4H-SiC in P6₃mc, hexagonal, palladium replacing silicon, Si_h site, net magnetic moment 0 μB when the charge is +2 and 1 μB when it is +1 by DD-r2SCAN => transition level above valence band (+2/+1) 0.46 eV, transition level below conduction band (+2/+1) 3.04 eV
bixbyite In2O3 in Ia-3, C on O's site next to interstitial H, in its lowest form at each charge by DFT-HSE06 (remark: not checked against measurements) => transition level above valence band (+1/-1) 2.46 eV, pressure coefficient of the transition level's height above the valence band (+1/-1) -4 meV/GPa, pressure coefficient of the transition level's depth below the conduction band (+1/-1) 41 meV/GPa
beta-Si₃N₄, arsenic replacing silicon, charge-state-specific ground-state geometry by DD-r2SCAN (remark: not checked against measurements) => transition level above valence band (-1/-3) 5.53 eV, pressure coefficient of the transition level's height above the valence band (-1/-3) 14 meV/GPa, pressure coefficient of the transition level's depth below the conduction band (-1/-3) 0 meV/GPa
rhombohedral YOF, zirconium replacing yttrium by G0W0@r2SCAN + r2SCAN relaxation energies (remark: less sure for a partly filled d or f shell; the carriers may be the host's own; a charge may not be stable; the host's gap may be too narrow; not converged with the cell's size; not checked against measurements) => transition level above valence band (0/-1) 6.47 eV, transition level above valence band (-1/-2) 7.00 eV
rutile TiO2 in P42/mnm, P on Ti's site by r2SCAN with HSE06 band edges + a polaron self-interaction correction (remark: the host's gap is unsure; this method missed its lab check) => transition level above valence band (+1/0) 3.07 eV, transition level below conduction band (+1/0) 0.31 eV
interstitial Mo in organosilicate glass (SiCOH) with a methyl-to-Si ratio of 1, average of the lowest-energy sites of the cells by DFT-r2SCAN (remark: not checked against measurements; the glass is a bond-switching model) => transition level above valence band (+2/+1) 1.63 eV, transition level above valence band (+1/0) 3.05 eV
an extra Ru atom in hydrogenated amorphous carbon (a-C:H) with 36% H, mean over cells' lowest sites by DD-PBE0 on r2SCAN geometries (remark: not checked against measurements; the glass is a bond-switching model) => transition level above valence band (+1/0) 1.40 eV, transition level above valence band (0/-1) 2.88 eV
rutile GeO₂ in P4₂/mnm, tetragonal, arsenic replacing germanium, charge-state-specific ground-state geometry by DFT-r2SCAN (remark: one charge would lose its carrier to a band; not checked against measurements) => transition level above valence band (+1/-1) 2.66 eV, pressure coefficient of the transition level's height above the valence band (+1/-1) 37 meV/GPa, pressure coefficient of the transition level's depth below the conduction band (+1/-1) 14 meV/GPa
Cl on N's site in free-standing monolayer ZrNCl (β) by rev-vdW-DF2 (remark: depends on the cell's size; a carrier spreads over the cell; such values missed their lab check) => transition level above valence band (+2/+1) 1.00 eV, transition level below conduction band (+2/+1) 0.91 eV, transition level relative to the vacuum level (+2/+1) -5.87 eV
trigonal LiNbO₃, indium replacing niobium by DFT-HSE06 (remark: the carriers may be the host's own; a charge may not be stable; the host's gap is unsure) => transition level above valence band (+4/+3) 0.81 eV, transition level below conduction band (+4/+3) 4.42 eV
diamond cubic Si in Fd-3m, In on Si's site, net spin 1 μB at charge 0 and 0 μB at charge -1 by HISS (remark: this method missed its lab check) => transition level above valence band (0/-1) 0.21 eV, transition level below conduction band (0/-1) 1.21 eV [experimental value: Si (Fd-3m): defect level above the valence band 0.16 eV (for In, 300 K, acceptor); Si (diamond, Fd-3m): defect level above the valence band 0.16 eV (for In, acceptor)]
Sb_Mo defect in a free-standing 2H-MoTe₂ monolayer by r2SCAN+rVV10 (remark: such values missed their lab check) => transition level above valence band (+2/+1) -0.54 eV, transition level below conduction band (+2/+1) 1.71 eV, transition level relative to the vacuum level (+2/+1) -5.61 eV, transition level above valence band (+1/0) 0.04 eV, transition level below conduction band (+1/0) 1.13 eV, transition level relative to the vacuum level (+1/0) -5.03 eV